Task: estimate the r2SCAN molecular dynamics result for the recoil ejection of WO2 from the surface of initially bare W(110), then modified (added O: 4.7 per nm²) (kick along the outward normal to the group WO2 as a whole with ligands that it shared with its neighbours, which has 10 W-W and 4 O-W bonds to the surface and whose W lies 1.15 Å below the highest atom, 0.85 nm² cell at 0 K) (remark: not checked against measurements).
Answer: outward kinetic energy left to the W once it has escaped (estimated after a recoil of 14.04 eV) 0.13 eV, outward kinetic energy left to the W once it has escaped (estimated after a recoil of 14.29 eV) 0.56 eV, outward kinetic energy left to the W once it has escaped (estimated after a recoil of 15.34 eV) 1.91 eV and outward kinetic energy left to the W once it has escaped (estimated after a recoil of 23.57 eV) 8.60 eV